[r2SCAN meta-GGA] FeCo2Pd6 (C2/m, monoclinic): electric field gradient (EFG) Vzz at iron nuclei = -1.79 ×10²¹ V/m², ηQ(Fe) = 0.31, electric field gradient (EFG) Vzz at cobalt nuclei = 2.08 ×10²¹ V/m², ηQ(Co) = 0.28, Co quadrupolar coupling magnitude = 21.2 MHz, highest nuclear quadrupole resonance frequency of cobalt = 4.50 MHz
[r2SCAN+rVV10] RaTe2 (C2/c): electric field gradient (EFG) Vzz at radium nuclei = -5.19 ×10²¹ V/m², ηQ(Ra) = 0.52, electric field gradient (EFG) Vzz at tellurium nuclei = 78.7 ×10²¹ V/m², ηQ(Te) = 0.13
[r2SCAN meta-GGA] La3CoIn3Sn2 (P-62m, hexagonal): electric field gradient (EFG) Vzz at lanthanum nuclei = -3.83 ×10²¹ V/m², ηQ(La) = 0.48, La quadrupolar coupling magnitude = 19.1 MHz, highest nuclear quadrupole resonance frequency of lanthanum = 4.00 MHz, electric field gradient (EFG) Vzz at cobalt nuclei = 7.07 ×10²¹ V/m², ηQ(Co) = 0.00
[r2SCAN meta-GGA] caesium pertechnetate (Pnma, orthorhombic): electric field gradient (EFG) Vzz at cesium nuclei = -5.00 ×10²¹ V/m², ηQ(Cs) = 0.34, Cs quadrupolar coupling magnitude = 0.415 MHz, highest nuclear quadrupole resonance frequency of cesium = 0.088 MHz, electric field gradient (EFG) Vzz at technetium nuclei = -0.198 ×10²¹ V/m², ηQ(Tc) = 0.26
[r2SCAN+rVV10] KZrPS5 (C2/m, monoclinic): electric field gradient (EFG) Vzz at potassium nuclei = -1.80 ×10²¹ V/m², ηQ(K) = 0.11, K quadrupolar coupling magnitude = 2.62 MHz, highest nuclear quadrupole resonance frequency of potassium = 1.31 MHz, electric field gradient (EFG) Vzz at zirconium nuclei = 3.85 ×10²¹ V/m², ηQ(Zr) = 0.77
[r2SCAN meta-GGA] Gd3GaN (Pm-3m, cubic): electric field gradient (EFG) Vzz at gadolinium nuclei = -34.2 ×10²¹ V/m², ηQ(Gd) = 0.00, Gd quadrupolar coupling magnitude = 1050 MHz, highest nuclear quadrupole resonance frequency of gadolinium = 525 MHz, electric field gradient (EFG) Vzz at gallium nuclei = 0.00 ×10²¹ V/m², electric field gradient (EFG) Vzz at nitrogen nuclei = 0.00 ×10²¹ V/m²
[r2SCAN meta-GGA] Ba3Ru2O7 (I4/mmm, tetragonal): electric field gradient (EFG) Vzz at ruthenium nuclei = -2.36 ×10²¹ V/m², ηQ(Ru) = 0.00, Ru quadrupolar coupling magnitude = 26.3 MHz, highest nuclear quadrupole resonance frequency of ruthenium = 7.88 MHz
[r2SCAN meta-GGA] FeCoAl2 (P4/mmm, tetragonal): electric field gradient (EFG) Vzz at iron nuclei = 2.05 ×10²¹ V/m², ηQ(Fe) = 0.00, electric field gradient (EFG) Vzz at cobalt nuclei = -0.32 ×10²¹ V/m², ηQ(Co) = 0.00, Co quadrupolar coupling magnitude = 3.25 MHz, highest nuclear quadrupole resonance frequency of cobalt = 0.696 MHz
[r2SCAN+U] BaCu(SeO3)2 (Pmn21): electric field gradient (EFG) Vzz at barium nuclei = 5.04 ×10²¹ V/m², ηQ(Ba) = 0.78, Ba quadrupolar coupling magnitude = 28.8 MHz, highest nuclear quadrupole resonance frequency of barium = 15.8 MHz, electric field gradient (EFG) Vzz at copper nuclei = -16.3 ×10²¹ V/m², ηQ(Cu) = 0.02
[r2SCAN meta-GGA] Li2HgO2 (I4/mmm): electric field gradient (EFG) Vzz at lithium nuclei = 0.145 ×10²¹ V/m², ηQ(Li) = 0.00, Li quadrupolar coupling magnitude = 0.140 MHz, highest nuclear quadrupole resonance frequency of lithium = 0.070 MHz, electric field gradient (EFG) Vzz at oxygen nuclei = 14.7 ×10²¹ V/m², ηQ(O) = 0.00
[r2SCAN meta-GGA] BaPdGa2Ge (I4mm, tetragonal): electric field gradient (EFG) Vzz at barium nuclei = 6.19 ×10²¹ V/m², ηQ(Ba) = 0.00, Ba quadrupolar coupling magnitude = 35.3 MHz, highest nuclear quadrupole resonance frequency of barium = 17.7 MHz, electric field gradient (EFG) Vzz at palladium nuclei = -3.29 ×10²¹ V/m², ηQ(Pd) = 0.00
[r2SCAN+U] CuF2 (Pnma): electric field gradient (EFG) Vzz at copper nuclei = 26.1 ×10²¹ V/m², ηQ(Cu) = 0.23, Cu quadrupolar coupling magnitude = 139 MHz, highest nuclear quadrupole resonance frequency of copper = 69.9 MHz